Calculated properties

## ZrCl [Fm-3m, No. 225], no spin
r2SCAN meta-GGA results
calculated density: 5.80 g/cc
E_coh: 3.89 eV/atom
DOS at the Fermi level: 0.86 per eV per atom

## MgZr16As15 [Im-3m, No. 229]
r2SCAN meta-GGA results
calculated density: 6.61 g/cc
decomposition energy ΔEd (compound minus competing phases): 113 meV per atom
E_coh: 5.40 eV/atom
DOS at the Fermi level: 0.53 per eV per atom

## CsPrMnTe3 [Cmcm, No. 63]
r2SCAN+rVV10 results
calculated density: 5.18 g/cc
decomposition energy ΔEd (compound minus competing phases): 3 meV per atom

## Ca2V3O9 [Cc, No. 9]
r2SCAN+U results
calculated density: 3.59 g/cc
decomposition energy ΔEd (compound minus competing phases): 35 meV per atom

## Ca2PbN [P63/mmc], no spin
r2SCAN meta-GGA results
calculated density: 5.41 g/cc
E_coh: 3.79 eV/atom
DOS at the Fermi level: 0.546 per eV per atom

## Ag2BeSiS4 [I-4, No. 82]
r2SCAN meta-GGA results
calculated density: 4.14 g/cc
decomposition energy ΔEd (compound minus competing phases): -3 meV per atom
E_coh: 3.91 eV/atom

## NaRh4As12 [Im-3]
r2SCAN+rVV10 results
calculated density: 7.15 g/cc
decomposition energy ΔEd (compound minus competing phases): 6 meV per atom
E_coh: 4.10 eV/atom
DOS at the Fermi level: 0.33 per eV per atom

## K3NbTe4 [I-43m]
r2SCAN+rVV10 results
calculated density: 3.96 g/cc
decomposition energy ΔEd (compound minus competing phases): 20 meV per atom
E_coh: 3.38 eV/atom

## Zn2Ge2As3P [C2]
r2SCAN meta-GGA results
calculated density: 5.06 g/cc
decomposition energy ΔEd (compound minus competing phases): 3 meV per atom
E_coh: 3.08 eV/atom

## Li2Mg6Cu [P-3m1]
r2SCAN meta-GGA results
calculated density: 2.13 g/cc
decomposition energy ΔEd (compound minus competing phases): 32 meV per atom
E_coh: 1.96 eV/atom
DOS at the Fermi level: 0.29 per eV per atom

## Cs8AgCu16V7Se32 [P1, No. 1]
r2SCAN+rVV10 results
calculated density: 5.10 g/cc
decomposition energy ΔEd (compound minus competing phases): 30 meV per atom
E_coh: 3.84 eV/atom

## Na2In2SiS6 [Cc]
r2SCAN+rVV10 results
calculated density: 3.05 g/cc
decomposition energy ΔEd (compound minus competing phases): 1 meV per atom
E_coh: 3.82 eV/atom
expt.: density 3.065 g/cm³ (monoclinic, single crystal, calculated from cell, X-ray)

## LaAuIn [P-62m, No. 189]
r2SCAN meta-GGA results
calculated density: 9.81 g/cc
decomposition energy ΔEd (compound minus competing phases): -44 meV per atom
E_coh: 4.12 eV/atom
DOS at the Fermi level: 0.44 per eV per atom

## MgAl2Po4 [I-4, No. 82]
r2SCAN+rVV10 results
calculated density: 6.21 g/cc
decomposition energy ΔEd (compound minus competing phases): -12 meV per atom
E_coh: 3.14 eV/atom

## AuBe8Sn3Si4As16 [I-4]
r2SCAN meta-GGA results
calculated density: 4.95 g/cc
decomposition energy ΔEd (compound minus competing phases): 60 meV per atom
E_coh: 3.57 eV/atom
DOS at the Fermi level: 0.19 per eV per atom

## CuInTe2 [I-42d]
r2SCAN+rVV10 results
calculated density: 6.04 g/cc
decomposition energy ΔEd (compound minus competing phases): -27 meV per atom
E_coh: 3.28 eV/atom
expt.: density 6.1 g/cm³ (chalcopyrite), cohesive energy 2.78 eV per atom (heat of atomization)